Computed values

RPBE//r²SCAN+rVV10 gives the etch step (*Ge)2(*GeH)Ge(OH) + HCl(g) → (*Ge)2GeCl(OH) + *GeH2 (HCl breaking the Ge-Ge dimer bond) on Ge(100)-(2×1), with one OH and one H on each dimer, and every OH on the same side of the row (at the Ge that starts bonded to O at 1.80, Ge at 2.44, Ge at 2.45 and Ge at 2.51 Å, whose 2.51 Å bond breaks, 1.28 nm² cell) (remark: r2SCAN+rVV10 missed its lab check on barriers; a higher saddle may lie on the way; a lower path may exist) a relative TS energy (separated reactants = 0) of 1.36 eV and a reverse barrier of 1.43 eV. r²SCAN+rVV10 predicts that the reaction Si-O + H2S → Si-SH + H-O of one molecule with one Si-O bond in Si₃₆F₈O₆₈ model of FSG (SiOF) containing 7 atom % F (at one 1.59 Å bond picked as typical, with the attacked Si bonded to 1 F and 3 O, and the leaving O to 2 Si at an angle of 153° to the bond) (remark: barely checked against measurements; the glass is a bond-switching model; probably about 0.2 eV too low, to judge by coupled cluster on molecules; the attacked bond doesn't fully break) has an E(TS) − E(free molecule) − E(empty glass) of 2.03 eV and an activation barrier ΔE‡ referenced to the molecule's most stable precursor state at the bond of 2.34 eV. r²SCAN on r²SCAN+rVV10 geometries gives the reaction Si-N + H2 → Si-H + H-N of one molecule with one Si-N bond in a-SiCN:H with 21 at.% H (modeled as Si₄₆N₃₂C₂₆H₂₈) (mean over 3 typical bonds) (remark: barely checked against measurements; the glass is a bond-switching model; this glass's gap and easiest reactions may be those of defects; probably about 0.2 eV too low, to judge by coupled cluster on molecules; many such bonds gave no path; at some sites the attacked bond doesn't fully break) an E(TS) − E(free molecule) − E(empty glass) of 2.54 eV and an activation barrier ΔE‡ referenced to the molecule's most stable precursor state at the bond of 1.57 eV. r²SCAN+rVV10 predicts that the reaction Si-N + H2 → Si-H + H-N of one molecule with one Si-N bond in Si₄O₅N₂ in non-crystalline form (at one 1.73 Å bond picked as typical, with the attacked Si bonded to 2 O and 2 N, and the leaving N to 3 Si at angles of 131° and 131° to the bond) (remark: barely checked against measurements; a learned potential made the glass; probably about 0.2 eV too low, to judge by coupled cluster on molecules; the attacked bond doesn't fully break; a higher saddle may lie on the way) has an E(TS) − E(free molecule) − E(empty glass) of 2.57 eV and an activation barrier ΔE‡ referenced to the molecule's most stable precursor state at the bond of 2.70 eV. rev-vdW-DF2 on r²SCAN+rVV10 geometries gives the reaction Sn-O + NH3 → Sn-NH2 + H-O of one molecule with one Sn-O bond in SnO₂ in non-crystalline form (at one 2.01 Å bond picked for a low transition state, with the attacked Sn bonded to 6 O, and the leaving O to 3 Sn at angles of 132° and 138° to the bond) (remark: barely checked against measurements; a learned potential made the glass; other bonds change too; probably about 0.2 eV too low, to judge by coupled cluster on molecules; the search is unsure in glasses with a metal; the attacked bond doesn't fully break) an E(TS) − E(free molecule) − E(empty glass) of 0.61 eV. rev-vdW-DF2//r²SCAN+rVV10 predicts that the etch step (*N)3SiF + HF(g) + NH3(g) → (*N)2SiF2 + *NH + NH3(g) (HF breaking the Si-N back bond, with NH3 as the proton's relay) on a-Si₃N₄ with 4.3 NH₂/nm² and 4.3 NH/nm² (at the Si that starts bonded to F at 1.60, N at 1.73, N at 1.76 and N at 1.78 Å, whose 1.73 Å bond breaks, 1.16 nm² cell) (remark: r2SCAN+rVV10 missed its lab check on barriers; a higher saddle may lie on the way; its edge-sharing tetrahedra may be unusually reactive; one patch of a glass that a learned potential made; one site of one small amorphous model; other bonds change too; the surface is metastable, as it has a lower form) has a relative TS energy (separated reactants = 0) of -0.19 eV. r²SCAN on r²SCAN+rVV10 geometries gives the reaction Sn-O + HF → Sn-F + H-O of one molecule with one Sn-O bond in ZnSnO₃ in non-crystalline form (lowest found in a search over such bonds) (remark: barely checked against measurements; a learned potential made the glass; probably about 0.2 eV too low, to judge by coupled cluster on molecules; the search is unsure in glasses with a metal; the molecule may have easier ways to react; the attacked bond doesn't fully break; the energy may include a settling of the glass) an E(TS) − E(free molecule) − E(empty glass) of 0.12 eV. PBE0-D3(BJ) on r²SCAN+rVV10 geometries gives the reaction Si-C + HCl → Si-Cl + H-C of one molecule with one Si-C bond in Si₄₀O₄₀N₁₈C₁₀H₁₄ model of amorphous SiOCN with 11 at.% hydrogen (at one 1.98 Å bond picked for a low transition state, with the attacked Si bonded to 3 O and 1 C, and the leaving C to 2 H and 2 Si at angles of 101°, 102° and 140° to the bond) (remark: barely checked against measurements; the glass is a bond-switching model; probably about 0.2 eV too low, to judge by coupled cluster on molecules; includes a lasting rearrangement of the glass; a higher saddle may lie on the way) an E(TS) − E(free molecule) − E(empty glass) of 0.63 eV. HSE06-D3(BJ)//r²SCAN+rVV10 with a CCSD(T) cluster correction gives the etch step (*O)3Si(CH3) + Cl(g) → (*O)3Si(CH2•) + HCl(g) (Cl• taking H) on single-silanol-terminated (101) surface of α-cristobalite SiO₂ with a hydroxyl density of 4.9 nm⁻² (1.63 nm² cell) (remark: this method missed its lab check on barriers; semilocal DFT tends to lower or remove radicals' barriers; without the halogen atom's spin-orbit coupling) a relative TS energy (separated reactants = 0) of 0.05 eV. RPBE//r²SCAN+rVV10 gives the reaction O-H* + InEt3 → O-InEt2* + C2H6 (first ligand exchange) on hydroxylated wurtzite ZnO(0001) with 5.6 bridging OH/nm² (1.08 nm² cell) (remark: r2SCAN+rVV10 missed its lab check on barriers; the polar slab has an unscreened field) a saddle-point energy relative to the separated reactants of 0.69 eV and a ΔE‡_rev, largest rise from a minimum to a saddle of 1.37 eV. r²SCAN on r²SCAN+rVV10 geometries predicts that the reaction P-O + HBr → P-Br + H-O of one molecule with one P-O bond in P-doped silica glass (PSG, atomic P/Si = 1/8, Si₃₂P₄O₇₄ supercell) (at one 1.56 Å bond picked as typical, with the attacked P bonded to 4 O, and the leaving O to 1 P and 1 Si at an angle of 127° to the bond) (remark: barely checked against measurements; the glass is a bond-switching model; other bonds change too; probably about 0.2 eV too low, to judge by coupled cluster on molecules; the highest of 2 saddles; a higher saddle may lie on the way) has an E(TS) − E(free molecule) − E(empty glass) of 2.66 eV and an activation barrier ΔE‡ referenced to the molecule's most stable precursor state at the bond of 2.57 eV. PBE0-D3(BJ) on r²SCAN+rVV10 geometries predicts that the reaction Ge-Se + HBr → Ge-Br + H-Se of one molecule with one Ge-Se bond in amorphous GeSe2 (mean over 3 typical bonds) (remark: barely checked against measurements; a learned potential made the glass; probably about 0.2 eV too low, to judge by coupled cluster on molecules; at some sites the attacked bond doesn't fully break; at some sites a higher saddle may lie on the way) has an E(TS) − E(free molecule) − E(empty glass) of 0.94 eV and an activation barrier ΔE‡ referenced to the molecule's most stable precursor state at the bond of 0.98 eV. r²SCAN+rVV10 gives the reaction Ga-O + CH3OH → Ga-OCH3 + H-O of one molecule with one Ga-O bond in amorphous InGaZnO4 (at one 1.84 Å bond picked for a low product, with the attacked Ga bonded to 4 O, and the leaving O to 2 Ga and 1 Zn at angles of 111° and 123° to the bond) (remark: barely checked against measurements; a learned potential made the glass; other bonds change too; probably about 0.2 eV too low, to judge by coupled cluster on molecules; the search is unsure in glasses with a metal) an E(TS) − E(free molecule) − E(empty glass) of 1.11 eV.